[DFT (r2SCAN)] PtLaMg(100) surface (space group P4/nmm, #129), film 10.5 angstroms in thickness: surface energy = 0.97 J/m²
[hybrid DFT (HSE06)] Zr2N2O(100) surface (space group I4/mmm, #139), film 10.0 angstroms in thickness: surface energy = 1.11 J/m²
[PET-OMat-S (machine-learned potential)] Sn4Co(101) surface (space group P4/nbm, #125), film 8.3 angstroms in thickness: surface energy = 0.54 J/m²
[r2SCAN+rVV10] LaSb(110) surface (space group P4/mmm, #123), film 14.6 angstroms in thickness (remark: doubtful: it includes the strain energy of another functional's geometry): surface energy = 0.86 J/m²
[DFT-PBEsol] BiCuS2(010) surface (space group Fdd2, #43), film 9.7 angstroms in thickness (remark: doubtful: the cells may differ in a second way, such as a distortion that only some of them made, so their differences needn't come from the stated change): surface energy = 0.19 J/m²
[DFT-PBEsol] BiAgF4(110) surface (space group I41md, #109), film 10.8 angstroms in thickness: surface energy = 0.20 J/m²
[DFT (r2SCAN)] RhTiAs(110) surface (space group F-43m, #216), film 6.2 angstroms in thickness: surface energy = 1.86 J/m²
[DFT (r2SCAN)] SnFe3(111) surface (space group Pm-3m, #221), film 6.5 angstroms in thickness: surface energy = 1.36 J/m²